Simulation summary

the gas-phase formation of WO(CH₃)₄ and Al(CH₃)₂F from WO(CH₃)₃F and Al(CH₃)₃ via ligand exchange was studied in transition-state theory with Eckart tunneling on ωB97M-V//ωB97X-D3(BJ) (remark: not checked against measurements; a lower saddle may exist; overstated, as the saddle lies below the reactants), where its log10 of the bimolecular rate constant in cm³/(molecule·s) at 100 °C (high-pressure limit) equals -12.1, its log10 of the bimolecular rate constant in cm³/(molecule·s) at 200 °C (high-pressure limit) equals -12.8, its log10 of the bimolecular rate constant in cm³/(molecule·s) at 300 °C (high-pressure limit) equals -13.2 and its log10 of the bimolecular rate constant in cm³/(molecule·s) at 400 °C (high-pressure limit) equals -13.5.
Within transition-state theory with Eckart tunneling on PBE0-D3(BJ)//ωB97X-D3(BJ), Si(OCH₃)₄ + PH₃ → CH₃OSi(OCH₃)(PH₂)OCH₃ + CH₃OH (gas-phase protonolysis) (remark: the same calculation in ωB97M-V missed its lab check on rates) is found to have a log10 of the bimolecular rate constant in cm³/(molecule·s) at 100 °C (high-pressure limit) of -41.4, a log10 of the bimolecular rate constant in cm³/(molecule·s) at 200 °C (high-pressure limit) of -35.5, a log10 of the bimolecular rate constant in cm³/(molecule·s) at 300 °C (high-pressure limit) of -31.6 and a log10 of the bimolecular rate constant in cm³/(molecule·s) at 400 °C (high-pressure limit) of -28.8.
the gas-phase ligand exchange Ir(Me-amd)(CO)2 + SiH2Cl2 → IrCl(CO)2 + SiH2ClN(C(CH3)(NCH3))(CH3) (Me-amd: N,N'-dimethylacetamidinate) was studied in transition-state theory with Eckart tunneling on r2SCAN-D4//ωB97X-D3(BJ) (remark: not checked against measurements), where its log10 of the bimolecular rate constant in cm³/(molecule·s) at 100 °C (high-pressure limit) equals -23.8, its log10 of the bimolecular rate constant in cm³/(molecule·s) at 200 °C (high-pressure limit) equals -22.3, its log10 of the bimolecular rate constant in cm³/(molecule·s) at 300 °C (high-pressure limit) equals -21.2 and its log10 of the bimolecular rate constant in cm³/(molecule·s) at 400 °C (high-pressure limit) equals -20.5.
Within transition-state theory with Eckart tunneling on ωB97M-V//ωB97X-D3(BJ), Al(CH₃)₂Cl + CH₃SH → Al(CH₃S)(CH₃)Cl + CH₄ (gas-phase protonolysis) (remark: this method missed its lab check on rates) is found to have a log10 of the bimolecular rate constant in cm³/(molecule·s) at 100 °C (high-pressure limit) of -18.2, a log10 of the bimolecular rate constant in cm³/(molecule·s) at 200 °C (high-pressure limit) of -17.5, a log10 of the bimolecular rate constant in cm³/(molecule·s) at 300 °C (high-pressure limit) of -17.0 and a log10 of the bimolecular rate constant in cm³/(molecule·s) at 400 °C (high-pressure limit) of -16.5.
Within transition-state theory with Eckart tunneling on PW6B95-D3(BJ)//ωB97X-D3(BJ), the Ni(tmeda)Cl₂ + SiH(CH₃)₃ → NiH(tmeda)Cl + SiCl(CH₃)₃ ligand-transfer reaction in the gas phase (tmeda: tetramethylethylenediamine) (remark: not checked against measurements) is found to have a log10 of the bimolecular rate constant in cm³/(molecule·s) at 100 °C (high-pressure limit) of -27.0, a log10 of the bimolecular rate constant in cm³/(molecule·s) at 200 °C (high-pressure limit) of -24.7, a log10 of the bimolecular rate constant in cm³/(molecule·s) at 300 °C (high-pressure limit) of -23.2 and a log10 of the bimolecular rate constant in cm³/(molecule·s) at 400 °C (high-pressure limit) of -22.1.
the gas-phase protolysis Rh(EtCp)(cod) + HCOOH → Rh(HCOO)(cod) + EtCpH (EtCpH: 1-ethylcyclopentadiene, cod: 1,5-cyclooctadiene) was studied in transition-state theory with Eckart tunneling on r2SCAN-D4//ωB97X-D3(BJ) (remark: the same calculation in ωB97M-V missed its lab check on rates; part of the path wasn't followed, so the barrier may be higher), where its log10 of the bimolecular rate constant in cm³/(molecule·s) at 100 °C (high-pressure limit) equals -25.2, its log10 of the bimolecular rate constant in cm³/(molecule·s) at 200 °C (high-pressure limit) equals -23.1, its log10 of the bimolecular rate constant in cm³/(molecule·s) at 300 °C (high-pressure limit) equals -21.6 and its log10 of the bimolecular rate constant in cm³/(molecule·s) at 400 °C (high-pressure limit) equals -20.6.
Within transition-state theory with Eckart tunneling on r2SCAN-D4//ωB97X-D3(BJ), SiCl₄ + SiHCl → SiHCl₂SiCl₃ (insertion, gas phase) (remark: the same calculation in ωB97M-V missed its lab check on rates; may be far slower at low pressure) is found to have a log10 of the bimolecular rate constant in cm³/(molecule·s) at 100 °C (high-pressure limit) of -14.1, a log10 of the bimolecular rate constant in cm³/(molecule·s) at 200 °C (high-pressure limit) of -14.1, a log10 of the bimolecular rate constant in cm³/(molecule·s) at 300 °C (high-pressure limit) of -14.1 and a log10 of the bimolecular rate constant in cm³/(molecule·s) at 400 °C (high-pressure limit) of -14.0.
Within transition-state theory with Eckart tunneling on PW6B95-D3(BJ)//ωB97X-D3(BJ), WBr₅ + CH₃CH₂OH → W(CH₃CH₂O)Br₄ + HBr (gas-phase protonolysis) (remark: the same calculation in ωB97M-V missed its lab check on rates; strong spin-orbit coupling is left out) is found to have a log10 of the bimolecular rate constant in cm³/(molecule·s) at 100 °C (high-pressure limit) of -14.9, a log10 of the bimolecular rate constant in cm³/(molecule·s) at 200 °C (high-pressure limit) of -14.9, a log10 of the bimolecular rate constant in cm³/(molecule·s) at 300 °C (high-pressure limit) of -15.0 and a log10 of the bimolecular rate constant in cm³/(molecule·s) at 400 °C (high-pressure limit) of -15.0.